Computed values

formula; symmetry; case; functional; remark; result
ordered In0.25Ga0.75As0.25Sb0.75; Amm2, #38; on the lattice of InAl3AsSb3; DFT (r2SCAN); doubtful; k at 589 nm 1.489
Y6LuGaO; F-43m; -; DFT (LDA); -; theoretical energy gap 0.00 eV
Co5 Fe2; C2/m, #12; -; DFT-PBEsol; -; Fe-site bond length averaged over the 12 nearest neighbours 2.472 angstrom
Pb3Zn2Sn3S8; Cm; -; DFT-PBEsol; -; ΔH_f -0.47 eV atom⁻¹
Ge1 Pb1 Sn2; I-42d, #122; +1.5% uniaxial strain along [001], other dimensions held; DFT-PBEsol; -; "electronic density of states near the Fermi level (within about 0.2 eV) 0.117 states/eV per atom; strain energy E_s 1.182 meV per atom; uniaxial tensile stress (negative in compression) 0.897 GPa"
molybdenum ditelluride; P21/m, #11; -; r2SCAN+D3(BJ); -; electronic density of states near the Fermi level (within about 0.4 eV) 0.302 states/eV per atom
Bi1 O1 S1; I4/mmm, #139; -; rSCAN; -; electron band mass 0.34 mₑ
Nb2Mo3Se10; Cm; -; r2SCAN+D3(BJ); -; "lattice parameter a 12.95 angstrom; unit-cell edge length b 3.366 angstrom; lattice parameter c 15.03 angstrom; calculated density 6.678 g cm⁻³; mean nearest-neighbour (NN) spacing 2.542 angstrom; cell angle beta (conventional cell) 106.4 degrees"